aqueous [Ta(C2H2O3)(OH)3(H2O)], distorted octahedral, singlet, ligand bound by 1 alcohol O and 1 carboxyl O; ligand, in any protonation state: glycolate by ωB97M-V/SMD//B3LYP-D4 with no outer waters → orbital energy of the HOMO -10.156 eV, lowest unoccupied molecular orbital (LUMO) energy (state may be diffuse) 0.698 eV, continuum solvation free energy ΔG_solv -155.9 kJ/mol, magnitude of the dipole moment 10.25 D
mixed-dimer (2×4) reconstruction of clean InP(001), reaction AsH2C(CH3)3(g) → AsHC(CH3)3* + H* (dissociative adsorption; AsHC(CH3)3 goes to the In atom and H to the P atom) at the two atoms of one dimer (bare In and bare P), 2.77 nm² cell by ωB97M-V//r²SCAN+rVV10 (remark: not checked against measurements) → adsorption energy before reaction (negative if bound) -0.94 eV, reaction energy from separated reactants to product -1.19 eV
Si₂N₂O in the amorphous state, reaction Si-N + H2 → Si-H + H-N of one molecule with one Si-N bond, at one 1.69 Å bond picked as typical, with the attacked Si bonded to 1 O and 3 N, and the leaving N to 3 Si at angles of 90° and 156° to the bond by r²SCAN+rVV10 (remark: this method missed its lab check on reaction energies; a learned potential made the glass; the attacked bond doesn't fully break) → reaction Gibbs energy at 25 °C and 1 bar partial pressure of each gas 2.72 eV, reaction Gibbs energy at 400 °C and 1 bar partial pressure of each gas 3.22 eV, reaction Gibbs energy at 900 °C and 1 bar partial pressure of each gas 3.90 eV
amorphous InGaZnO4 of low density (4.75 g/cm³), O atom (bonded to 1 In and 2 Ga at 1.83 to 2.19 Å), defect-free, quenched sample 4 by LAK on r²SCAN geometries (remark: such values missed their lab check; a learned potential made the glass) → C_Q (e²qQ/h) of ¹⁷O -4.99 MHz
amorphous indium gallium zinc oxide with an atomic ratio of In:Ga:Zn = 2:1:2, O atom (bonded to 1 In and 2 Zn; 3.34 Å from the defect) at an O vacancy (charge 0; the missing O was bonded to 1 In, 1 Ga and 1 Zn; nearest metals Ga at 1.5 Å, Zn at 1.6 Å, In at 2.2 Å, Zn at 3.3 Å and Zn at 3.4 Å) by r2SCAN (remark: such values missed their lab check; a learned potential made the glass) → C_Q (e²qQ/h) of ¹⁷O 3.42 MHz, quadrupolar asymmetry parameter ηQ 0.42
gaseous RhCl2(NH2), name: amidodichlororhodium by PBE0-D3(BJ)//ωB97X-D3(BJ) (remark: not checked against measurements) → anion vertical detachment energy 3.20 eV
reaction CH₃C(CH)OH* → CH₃C(C)OH* + H* on Ru/Si-terminated CsCl-type RuSi(110) by rev-vdW-DF2 (remark: not checked against measurements) → reaction energy at infinite separation of the adsorbed species -0.13 eV
FeSi-type AlPd by RPBE + Boltzmann transport (remark: the same calculation in r2SCAN missed its lab check) → EMFP at 295 K (ρλ product / phonon-limited resistivity) 12.9 nm, current-weighted electron mean free path at 295 K 14.5 nm